DFT results

gas-phase dissociative ionization e⁻ + ZnCl(hmds) → ZnCl + hmds⁺ (rearranged) + 2 e⁻, hmds: bis(trimethylsilyl)amido | r²SCAN-D4//ωB97X-D3(BJ) (remark: not checked against measurements) | thermochemical threshold Eth(0 K): 9.52 eV
gas-phase DEA reaction CFClI + e⁻ → CFI⁻ + Cl | PBE0-D3(BJ)//ωB97X-D3(BJ) (remark: not checked against measurements) | thermochemical threshold Eth(0 K): 1.27 eV
the gas-phase dissociation CF3CH2CHF2⁻ (rearranged) → CHF2CH2 + CF3⁻, parent molecule: 1,1,1,3,3-pentafluoropropane | ωB97M-V//ωB97X-D3(BJ) (remark: not checked against measurements; the ion is at best metastable) | 0 K dissociation energy: 2.05 eV
polar orthorhombic (Pca21) ZrO2 with La on 6.25% of the cation sites and compensating vacancies on 1.56% of the O sites, 0 GPa, Zr30La2O63 quasirandom supercell, single configuration | r²SCAN+rVV10 | volume per cation: 34.57 Å³ | average polar distortion amplitude per anion, measured from the fluorite positions: 0.276 Å
planar-constrained layered hexagonal phase of GaN with scandium occupying entire c-axis columns at a cation fraction of 33.3%, unstrained Ga32Sc16N48 supercell | LDA (remark: not checked against measurements) | E − Ewz: 192.3 meV per formula unit
amorphous In-Ga-Zn oxide (In:Ga:Zn = 1:3:6), Zn atom (bonded to 4 O; 3.77 Å from the defect) at an O vacancy holding two H (charge 0; as two H on metals; the missing O was bonded to 1 Ga and 3 Zn; nearest metals Ga at 1.9 Å, Zn at 2.0 Å, Zn at 2.0 Å, Zn at 2.3 Å and Ga at 3.4 Å) | LAK on r²SCAN geometries (remark: such values missed their lab check; a learned potential made the glass) | ⁶⁷Zn quadrupole coupling constant (C_Q): 10.2 MHz
Fe monomer on Mo(110) | transition-state theory on r²SCAN+rVV10 (remark: this method missed its lab check on barriers) | rate constant k_hop(25 °C) per path, easiest direction: 250000 s⁻¹ | rate constant k_hop(100 °C) per path, easiest direction: 6e+06 s⁻¹ | rate constant k_hop(250 °C) per path, easiest direction: 2.2e+08 s⁻¹ | rate constant k_hop(400 °C) per path, easiest direction: 1.7e+09 s⁻¹
low-cristobalite SiO2 (101) facet terminated by single silanols at 4.9/nm², C atom (in C6H15HfO3; bonded to H, O and 2 C; one of 2 alike) of the adsorbed product of the step O-Hf(OiPr)3* + H2O → O-Hf(OH)(OiPr)2* + iPrOH (earlier: Hf(OiPr)4 monomer binds at O-H and loses OiPr as iPrOH), areal coverage of 0.61 per square nanometer | PBEsol ΔSCF on r²SCAN+rVV10 geometries (remark: its lab check passed, but had no case like this; the product may have lower forms) | EB(C 1s) (adsorbate-free surface E_vac = 0, calibrated to one experimental line): 292.01 eV
amorphous In-Ga-Zn-O (In:Ga:Zn = 10:1:1), In atom (bonded to 6 O; 3.77 Å from the defect) at interstitial H (charge -1; as a hydroxyl; nearest metals In at 2.6 Å, In at 2.7 Å, In at 2.7 Å, In at 2.8 Å and In at 2.9 Å) | HSE06 on r²SCAN geometries (remark: such values missed their lab check, which had only other elements; a learned potential made the glass; it may ionize in a larger cell; metals trap two of the electrons, and in HSE06 such forms are almost never as stable as charge +1) | C_Q(¹¹⁵In): 184 MHz
hydroxyl-covered monoclinic HfO2(-111) with OH densities of 2.3 nm⁻² (terminal) and 2.3 nm⁻² (bridging), surface Hf atom (bonded to 6 O, and to O of the adsorbate; 1.7 Å below the adsorbate-free surface's top heavy atom) beside adsorbed atomic O, areal coverage of 0.76 per square nanometer | r²SCAN+rVV10 | min. Hf-O bond distance: 2.02 Å | longest Hf-O bond distance: 2.27 Å | length of the Hf-O bond to the adsorbed species: 2.12 Å
bare, unpassivated (101) surface of the anatase polymorph of TiO2, surface O atom (bonded to 3 Ti, and to Hf of the adsorbate; 0.5 Å below the adsorbate-free surface's top heavy atom) beside the adsorbed product of the step Hf(NMe2)4 → Hf(NMe2)3* + NMe2*, areal coverage of 0.86 per square nanometer | r²SCAN on r²SCAN+rVV10 geometries (remark: the product may have lower forms) | ground-state partial charge on O from Bader analysis: -1.27 e | q_Bader(O) with the core hole (hole charge included): -0.81 e
reaction Ru(Me-amd)* + H* → Ru* + HMe-amd* on Ru(10-11), HMe-amd: N,N'-dimethylacetamidine, Me-amd: N,N'-dimethylacetamidinate | optB88-vdW//rev-vdW-DF2 (remark: the same calculation in rev-vdW-DF2 missed its lab check; the saddle is only one stage's, and another may be higher; DFT didn't follow the whole path) | activation energy relative to the separately adsorbed reactants: 1.62 eV
clean (110) facet of W, (cyclopentadienyl)tris(dimethylamido)hafnium adsorbed on a full inhibitor layer of thiophene (bound by thiophene → C4H4S*; 2.7 per nm²), less one molecule per cell,, simulation cell cross-section 1.48 nm² | transition-state theory on rev-vdW-DF2//r²SCAN+rVV10 (remark: not checked against measurements; its electronic state is in doubt; with estimated vibrations) | Arrhenius activation energy of molecular desorption at 250 °C: 0.79 eV | log10[k_des,mol (s⁻¹)] at 150 °C: 9.7 | log10[k_des,mol (s⁻¹)] at 250 °C: 11.5 | log10[k_des,mol (s⁻¹)] at 350 °C: 12.7
the bcc W(110) / 7 atomic planes of N-terminated rock-salt TiN(111) / bcc Mo(110) junction, listed from the bottom up, matched at 10:9:10 surface cells, strained by up to 1.1%, close-packed rows parallel | r2SCAN (remark: an idealized interface) | interlayer spacing between the TiN and the upper Mo: 1.24 Å | minimum N-Mo distance at the interface between the TiN and the upper Mo: 2.07 Å | minimum Ti-Mo distance at the interface between the TiN and the upper Mo: 2.87 Å
fluorinated (10-10) facet of wurtzite-phase ZnO carrying 11.9 F per square nanometre, reaction Zn(py)* + 2 F* → Zn vacancy + ZnF2(py)(g) (py = pyridine) at a top Zn atom (originally bonded to 4 F and 1 O), 1.34 nm^2 surface supercell | r²SCAN+rVV10 (remark: not checked against measurements; a state may be metastable; the surface is metastable, as it has a lower form) | energy change on desorption of the etch product: 2.94 eV
reaction of aqueous VO(OH)3 with C2H4O2 to form VO(C2H3O2)(OH)2(H2O), ligand, in any protonation state: acetate | ωB97M-V/SMD//B3LYP-D4 with 12 explicit outer waters plus a DLPNO-CCSD(T) correction found without them (remark: not checked against measurements, and ωB97M-V/SMD's mean absolute error on binding constants is 1.8 log units; a large T1 diagnostic) | decimal logarithm of the equilibrium constant K at 25 °C: 0.3
pre-addition complex of WO2Cl2 with HCHO en route to W(HCOO)(OH)Cl2 in the gas phase, spin multiplicity 1 | ωB97X-D3(BJ) | relative entropy at 298 K and 1 bar (vs. separated reactants): -148.3 J/(mol K) | additional inter-reactant W–O bond distance: 2.51 Å | W-O Mayer bond order (extra bond between the reactants): 0.18 | Hirshfeld partial charge summed over the first reactant's atoms: -0.17 e
adsorbed gold cluster of 4 atoms on graphene, lowest-energy structure found, unreacted with the surface | rev-vdW-DF2 (remark: the same calculation in r2SCAN+rVV10 missed its lab check) | −E_form per atom of the adsorbed cluster, relative to isolated adatoms (positive = stable): 1.47 eV | adatom detachment energy (one atom, final state an isolated adatom): 2.38 eV | formation energy per atom relative to the bulk metal: 1.52 eV | Eb/n relative to isolated gas-phase atoms (positive = bound): 1.85 eV | binding energy relative to separate adsorbed clusters of 2 and 2 atoms (positive if bound): 1.07 eV
additional copper atom in the amorphous Al2SiO5 matrix, averaged over cells with only the lowest-energy site of each counted | HSE06 on r²SCAN geometries (remark: not checked against measurements; a learned potential made the glass) | trap level Et − Ev (2+/+): 1.52 eV | trap level Et − Ev (+/-): 4.32 eV
ZnTe, substitutional carbon on the zinc site, under the most favourable growth conditions for the dopant, Δμ_C = 0 eV and Δμ_Zn = -1.07 eV relative to the elemental phases | r²SCAN+rVV10 with HSE06 band edges (remark: an unsure finite-size correction; not checked against measurements) | E_form at the VBM (q = -3): 9.80 eV | E_form at the VBM (q = -4): 13.03 eV
GaN (P6_3mc, hexagonal), interstitial Li at the threading screw (c-type) dislocation, screw dislocation, b = [0001], line parallel to b, lowest-energy core configuration found, 1 defect per 10.4 Å of dislocation length | r2SCAN (remark: not checked against measurements) | core-site defect level (+1/-1) above bulk Ev: 1.67 eV
a-InGaO (In:Ga = 3:1), In atom (bonded to 6 O; 3.88 Å from the defect) at an O vacancy (charge +2; the missing O was bonded to 4 In and 1 Ga; nearest metals Ga at 2.2 Å, In at 2.2 Å, In at 2.4 Å, In at 2.5 Å and In at 2.6 Å) | LAK on r²SCAN geometries (remark: such values missed their lab check, which had only other elements; a learned potential made the glass; includes a lasting rearrangement of the glass) | C_Q(¹¹⁵In): 228 MHz
F atom transfer from adsorbed SiF3N(CH3)2 to the Si-terminated (112) surface of tetragonal MoSi2, leaving SiF2N(CH3)2* | r²SCAN+rVV10//rev-vdW-DF2 (remark: the same calculation in rev-vdW-DF2 missed its lab check) | activation energy (Ea) relative to the adsorbed reactant state: 0.70 eV | ETS − E(gas-phase reactant): -0.27 eV
gas-phase ion-pair formation e⁻ + Al(OiPr)2 → Al(OiPr)⁺ + OiPr⁻ + e⁻ | CCSD(T)//ωB97X-D3(BJ) (remark: not checked against measurements) | thermochemical threshold Eth(0 K): 9.59 eV